Calculated properties

According to HSE06 on r2SCAN geometries, interstitial Bi in amorphous Si₃N₄ (+1 charge state, Fermi level at the middle of the gap, averaged over supercells using the most stable site in each) (remark: not checked against measurements; a learned potential made the glass; the guest binds to a flaw of the glass in some cells) has a solution energy (against a free Bi atom) of 1.33 eV.
At the HSE06 on r2SCAN geometries level, interstitial Ru in amorphous MgSiO₃ (+4 charge state, Fermi level at the middle of the gap, averaged over supercells using the most stable site in each) (remark: not checked against measurements; a learned potential made the glass) shows a solution energy (against a free Ru atom) of 0.84 eV.
At the rev-vdW-DF2 on r2SCAN+rVV10 geometries level, one N2 molecule in non-crystalline Al₂O₃ (lowest-energy site in one cell, centered 2.38 Å from the nearest atom of the pristine glass, shortest contact N–Al 2.24 Å) (remark: not checked against measurements; a learned potential made the glass; for the intact gas, which may also react with the glass) shows a solution energy (from the free gas, negative if bound) of 0.70 eV.
According to DD-PBE0 on r2SCAN geometries, an extra Bi atom in amorphous SiO2 (charge +1, Fermi level at mid-gap, mean over cells' lowest sites) (remark: not checked against measurements; a learned potential made the glass) has a solution energy (against a free Bi atom) of -0.03 eV.
At the optB86b-vdW on r2SCAN geometries level, the point defect Ru_N in Ti₂AlN in P6₃/mmc, hexagonal (remark: not checked against measurements) shows a solution energy (against bulk Ru and N2) of 8.01 eV.
According to PBE0-D3(BJ) on r2SCAN+rVV10 geometries, one CO molecule in organosilicate glass (SiCOH) in porous form (methyl:Si = 2:3, cell formula Si₂₇C₁₈O₄₅H₅₄) (lowest-energy site in one cell, centered 2.96 Å from the nearest atom of the pristine glass, shortest contact O–H 2.93 Å) (remark: not checked against measurements; the glass is a bond-switching model) has a solution energy (from the free gas, negative if bound) of -0.22 eV.
According to RPBE on rescaled r2SCAN geometries, the H–vacancy complex in tungsten (W) in Im3̄m, cubic (H neighboring 5 W, incl. vacancy formation, μ_H from H₂(g)) (remark: not checked against measurements; it has a very soft mode at the vacancy, so its vibrations are rough) has a solution energy (with zero-point energy from r2SCAN) of 3.07 eV.
According to r2SCAN meta-GGA, the point defect Fᵢ in cobalt monosilicide (CoSi) in P2₁3, cubic (ground-state configuration, F adjacent to 2 Si and 2 Co, F₂ gas as the F reservoir) (remark: not checked against measurements) has a solution energy (without zero-point energy) of 2.86 eV and a solution energy (with zero-point energy) of 2.91 eV.
At the PBEsol on r2SCAN geometries level, a single Ca impurity in OSG (SiCOH) with a CH3/Si ratio of 1 (+1 charge state, Fermi level at the middle of the gap, averaged over supercells using the most stable site in each) (remark: not checked against measurements; the glass is a bond-switching model) shows a solution energy (against bulk Ca) of 0.13 eV and a solution energy (against a free Ca atom) of -1.97 eV.
At the RPBE on r2SCAN geometries level, interstitial Al in Ti2N in P42/mnm (remark: not checked against measurements) shows a solution energy (against bulk Al) of 4.49 eV.
At the r2SCAN+rVV10 level, one H2 molecule in non-crystalline SiCN hydrogenated to 39 at.% H (cell formula Si₃₆N₂₂C₂₈H₅₄) (most favorable site in one cell, center to nearest glass atom 2.59 Å before insertion, shortest contact after insertion 2.61 Å for H–H) (remark: not checked against measurements; the glass is a bond-switching model) shows a solution energy (from the free gas, negative if bound) of -0.14 eV and a zero-point correction to the solution energy of 0.06 eV.
At the PBEsol on r2SCAN geometries level, interstitial Cu in amorphous Zr₂Al₂O₇ (+2 charge state, Fermi level at the middle of the gap, averaged over supercells using the most stable site in each) (remark: not checked against measurements; a learned potential made the glass; the glass settled further in some cells) shows a solution energy (against bulk Cu) of 1.68 eV and a solution energy (against a free Cu atom) of -2.39 eV.
At the PBEsol on rescaled r2SCAN geometries level, H bound to the Rh vacancy in rhodium silicide (RhSi) in Pnma, orthorhombic (H coordination: 1 Rh + 1 Si, incl. E_f of the Rh vacancy, μ_H from H₂(g), μ_Rh from elemental Rh) (remark: not checked against measurements) shows a solution energy (without zero-point energy) of 2.98 eV and a solution energy (with zero-point energy from r2SCAN) of 3.05 eV.
According to r2SCAN+rVV10 on r2SCAN geometries, interstitial Cu in amorphous HfO₂ (+2 charge state, Fermi level at the middle of the gap, averaged over supercells using the most stable site in each) (remark: not checked against measurements; a learned potential made the glass; the glass settled further in some cells) has a solution energy (against bulk Cu) of 1.49 eV and a solution energy (against a free Cu atom) of -2.64 eV.
At the optB86b-vdW on r2SCAN geometries level, Hf on Cu's site in CuAl2 in I4/mcm (rich limits set by the pure elements or spontaneous vacancies, ignoring other compounds) (remark: not checked against measurements) shows a solution energy (Cu-rich, Hf from bulk Hf) of 1.70 eV and a solution energy (Al-rich, Hf from bulk Hf) of 1.22 eV.
According to PBE0-D3(BJ) on r2SCAN+rVV10 geometries, one H2 molecule in non-crystalline InGaZnO₄ (lowest-energy site in one cell, centered 2.04 Å from the nearest atom of the pristine glass, shortest contact H–O 1.99 Å) (remark: not checked against measurements; a learned potential made the glass; bonds of the glass change; for the intact gas, which may also react with the glass) has a solution energy (from the free gas, negative if bound) of 0.21 eV.
At the PBEsol on r2SCAN geometries level, an extra Nb atom in amorphous Ti37Al27C36 (relaxed from the largest voids, mean over sites) (remark: not checked against measurements; a learned potential made the glass) shows a solution energy (against bulk Nb) of -0.14 eV.
According to r2SCAN meta-GGA, an extra Cu atom in amorphous SiOₓ with x = 1.75 (charge +2, Fermi level at mid-gap, mean over cells' lowest sites) (remark: not checked against measurements; the glass is a bond-switching model; charge or spin leaves the guest in some cells) has a solution energy (against bulk Cu) of 5.85 eV and a solution energy (against a free Cu atom) of 1.95 eV.
According to PBEsol on r2SCAN geometries, interstitial Ir in amorphous Cu₅₀Zr₅₀ (initially placed in the largest voids and relaxed, averaged over sites) (remark: not checked against measurements; a learned potential made the glass) has a solution energy (against bulk Ir) of -1.13 eV.
According to r2SCAN meta-GGA, W on Si's site in TiSi2 in Fddd (rich limits set by the pure elements or spontaneous vacancies, ignoring other compounds) (remark: not checked against measurements) has a solution energy (Ti-rich, W from bulk W) of 1.18 eV and a solution energy (Si-rich, W from bulk W) of 1.97 eV.
At the RPBE on rescaled r2SCAN geometries level, interstitial O in Mo3Al in Pm-3n (most stable site, O taken from O2 gas) (remark: not checked against measurements) shows a solution energy (without zero-point energy) of 0.37 eV and a solution energy (with zero-point energy from r2SCAN) of 0.43 eV.
According to PBE0-D3(BJ) on r2SCAN+rVV10 geometries, one H2O molecule in non-crystalline Sc₂O₃ (lowest-energy site in one cell, centered 2.03 Å from the nearest atom of the pristine glass, shortest contact H–O 1.34 Å) (remark: not checked against measurements; a learned potential made the glass; bonds of the glass change; for the intact gas, which may also react with the glass) has a solution energy (from the free gas, negative if bound) of -0.06 eV.
At the r2SCAN+rVV10 level, one CH4 molecule in Si₄₂C₁₀O₆₄ model of amorphous silicon oxycarbide containing 9 at.% carbon and no hydrogen (lowest-energy site in one cell, centered 3.34 Å from the nearest atom of the pristine glass, shortest contact H–O 2.77 Å) (remark: not checked against measurements; the glass is a bond-switching model) shows a solution energy (from the free gas, negative if bound) of -0.33 eV and a zero-point correction to the solution energy of 0.03 eV.
According to r2SCAN meta-GGA, the point defect Ag_Ti in titanium carbide (TiC) in Fm3̄m, cubic (chemical-potential range limited by precipitation of the pure elements or by vacancies forming spontaneously, without other compounds as competing phases) (remark: not checked against measurements) has a solution energy (Ti-rich, Ag from bulk Ag) of 6.46 eV and a solution energy (C-rich, Ag from bulk Ag) of 5.66 eV.
At the PBEsol on rescaled r2SCAN geometries level, C trapped at a vacancy in Ti in P63/mmc (C next to 6 Ti, including the vacancy's formation, C taken from CH4 with release of H2) (remark: not checked against measurements; a site further from the vacancy may bind it more) shows a solution energy (without zero-point energy) of 1.86 eV and a solution energy (with zero-point energy from r2SCAN) of 1.32 eV.
According to r2SCAN+rVV10 on r2SCAN geometries, an interstitial In in fluorinated silica glass (SiOF) containing 7% F (+1 charge state, Fermi level at the middle of the gap, averaged over supercells using the most stable site in each) (remark: not checked against measurements; the glass is a bond-switching model) has a solution energy (against bulk In) of 0.20 eV and a solution energy (against a free In atom) of -2.44 eV.
According to PBEsol on rescaled r2SCAN geometries, H bound to the Al vacancy in IrAl in Pm3̄m, cubic (H coordination: 2 Ir, incl. E_f(V_Al) vs. elemental Al, H source: H₂ gas) (remark: not checked against measurements; the real crystal is probably full of vacancies, unlike this ideal one) has a solution energy (without zero-point energy) of 2.00 eV and a solution energy (with zero-point energy from r2SCAN) of 2.04 eV.
At the PBEsol on r2SCAN geometries level, the point defect Ru_N in diniobium nitride (Nb₂N) in P3̄1m, trigonal (lowest of the nonequivalent sites, elemental-reference or zero-vacancy-energy bounds for the rich limits, equilibrium with other compounds disregarded) (remark: not checked against measurements) shows a solution energy (Nb-rich, Ru from bulk Ru) of 4.06 eV and a solution energy (N-rich, Ru from bulk Ru) of 7.28 eV.
At the RPBE on r2SCAN geometries level, the point defect Cu_W in ditungsten carbide (W₂C) in P3̄1m, trigonal (remark: not checked against measurements) shows a solution energy (against bulk Cu and bulk W) of 1.15 eV.
At the PBEsol on r2SCAN geometries level, interstitial Rh in amorphous NbN (initially placed in the largest voids and relaxed, averaged over sites) (remark: not checked against measurements; a learned potential made the glass; the glass settled further at some sites) shows a solution energy (against bulk Rh) of 0.09 eV.
According to r2SCAN meta-GGA, interstitial W in NiSi in Pnma (remark: not checked against measurements; it pushes an atom of Ni off its site) has a solution energy (against bulk W) of 2.67 eV.
According to r2SCAN meta-GGA, H bound to the N vacancy in vanadium nitride (VN) in P6̄m2, hexagonal (H adjacent to 6 V and 8 N, including the cost of creating the N vacancy, relative to gas-phase H₂ and pure nitrogen) (remark: not checked against measurements) has a solution energy (without zero-point energy) of 3.79 eV and a solution energy (with zero-point energy) of 3.83 eV.